DFT results

a short-circuited Pt(110)/wurtzite Al<sub>0.67</sub>Sc<sub>0.33</sub>N(0001)/Pt(110) capacitor (8 cation planes thick, ordered alloy with zigzag chains of the rarer cation, fcc Pt strained to fit the film, abrupt single-domain model, at the interface that the polarization points toward) was studied in r2SCAN+rVV10 (remark: not checked against measurements; the electrode is strained by up to 6.5%), where its areal density of contacts from the film's N to the electrode's Pt equals 2.4 per nm², its shortest length of contacts from the film's N to the electrode's Pt equals 2.34 Å, its mean length of contacts from the film's N to the electrode's Pt equals 2.34 Å, its areal density of contacts from the film's Al to the electrode's Pt equals 14.5 per nm², its shortest length of contacts from the film's Al to the electrode's Pt equals 2.53 Å and its mean length of contacts from the film's Al to the electrode's Pt equals 2.68 Å.